Q: What does HISS give for a Si vacancy near the interface of SiO2 on Si(001) under 1.5% biaxial tension (2.1 Å into the Si from interface 1, at a site bonded to 4 Si) (remark: one site in one model; the defect moves or rebonds away from this site; includes a wider rearrangement of the stack; the same calculation in HSE06 missed its lab check)?
A: The transition level above valence band of Si (+2/0) is 0.33 eV.